Calculated properties

Compound	Symmetry	Case	Theory	Remark	Result
MgLu2Al7	P-4m2	-	GGA-PBEsol	-	softest optical mode frequency at q = 0 (negative if unstable) 41.88 cm^-1
NaRbBi2S4	C2	-	r²SCAN	-	softest optical mode frequency at q = 0 (negative if unstable) 39.79 cm^-1
Cs2SF4Cl2	I4/m	-	r²SCAN	-	atomic volume 28.2 Å³/atom
YCo2Ag	P4/mmm	lattice fixed to that of ScCo2Ag	SCAN+rVV10	doubtful: it relaxed to a cell whose proportions differ from the given one's by over 8%	magnetic moment 0.51 μ_B/atom
Ta2Nb3C2N3	P-6m2	-	r²SCAN	-	density of states within about 0.2 eV of the Fermi energy 0.410 states/eV per atom
TiW2O8	P-3m1	-	HSE06+D3	-	density 5.295 g/cc; average nearest-neighbor distance ⟨dNN⟩ 1.779 angstrom; lattice constant a 5.648 angstrom; cell parameter along the c axis 6.170 angstrom; Ti-site bond length averaged over the 6 nearest neighbours 1.929 angstrom
GaInAsSb	P3m1	-	BEEF-vdW	-	atomic volume 30.5 Å³/atom
K2NaLiTeSe	I212121	-	r²SCAN	without LO-TO splitting	highest phonon wavenumber at q = 0 (without LO–TO splitting) 290 cm^-1
KCaBiI6	P312	-	GGA-PBEsol	-	harmonic mean of the directional hole effective masses 2.244 m_e; Hill-averaged shear modulus GH 3.59 GPa; polycrystalline Young's modulus (Hill) 9.64 GPa; elastic stiffness coefficient c11 20.06 GPa; elastic stiffness coefficient c12 11.47 GPa
AgAl2AsSe2	I-4m2	-	HSE	-	computed lowest direct band-gap energy E_dir 1.887 eV; harmonic mean of the directional hole effective masses 0.393 m_e
V6NiPt	Pm-3	lattice fixed to that of Ta6NiPt	HSE	without LO-TO splitting	highest phonon wavenumber at q = 0 (without LO–TO splitting) 208 cm^-1
CaCd3O4	Pmmm	-	GGA-PBEsol	-	computed Eg 0.19 eV